{"compound": "gaseous Zr(NMe2)2(OH)", "system": "name: bis(dimethylamido)(hydroxo)zirconium", "method": "ωB97X-D3(BJ)", "Hirshfeld charge on Zr [e]": 0.54, "net Hirshfeld charge of each dimethylamido group [e]": -0.16, "hydroxo ligand Hirshfeld charge q(OH) [e]": -0.24, "integrated spin density on the Zr atom (Hirshfeld partitioning)": 0.95, "Hirshfeld spin population summed over the atoms of each NMe2 ligand": 0.02, "Hirshfeld spin on the coordinated OH group": 0.01}
{"compound": "a free-standing (110) film of 3 cation layers cut from monoclinic (P21/c) Hf0.5Zr0.5O2", "system": "Hf and Zr in alternate planes, bare", "method": "HSE06 on r²SCAN+rVV10 geometries", "remark": "not checked against measurements; it may have no barrier to the lower form; only metastable; the k-mesh can miss a band edge", "ionization potential (IP) at the face with the higher vacuum level [eV]": 6.08, "ionization energy of the surface with the lower vacuum level [eV]": 6.03, "higher-vacuum-level-side electron affinity [eV]": 1.68, "lower-vacuum-level-side electron affinity [eV]": 1.62, "calculated band gap Eg (counting any surface states) [eV]": 4.4}
{"compound": "ZnSe", "system": "As_Zn center", "method": "DD-RSH-CAM", "nearest-neighbour As–Se distance, charge state 0 [Å]": 2.51, "off-center displacement of As (charge state 0) [Å]": 0.85, "nearest-neighbour As–Zn distance, charge state -1 [Å]": 2.51, "off-center displacement of As (charge state -1) [Å]": 0.90}
{"compound": "GaN", "system": "N_Ga center, in its lowest form at each charge", "method": "r²SCAN", "remark": "not checked against measurements", "lowest principal value of the elastic dipole tensor for q = +2, EF = E_VBM (positive = expansive) [eV]": -8.9, "intermediate principal value of the elastic dipole tensor (positive = expansive) for charge state +2, Fermi level at the VBM [eV]": -2.9, "most positive principal value of the elastic dipole tensor for charge state +2, Fermi level pinned at the VBM (positive for an expansive defect) [eV]": 12.4}